Calculations on InGaZnO₄ (space group R3m) with 4% W substitution on the Ga sublattice (4.9×10²⁰ cm⁻³) (Ga and Zn in separate layers, periodic neutral dopants, undoped r2SCAN lattice, site symmetry 3m, no SOC) with r2SCAN (remark: not checked against measurements; another form is close in energy, and other methods may prefer it) yield a band centre of the minority-spin W d states in the conduction band above the VBM of 4.37 eV, a minority-spin W d resonant band minimum in the conduction band relative to the VBM of 4.19 eV, an upper edge of the minority-spin W d resonance in the conduction band relative to the VBM of 4.58 eV, an occupancy of the minority-spin W d resonance in the conduction band of 0.0 % and a W site projection of the spin-minority W d-derived conduction-band state of 55 %.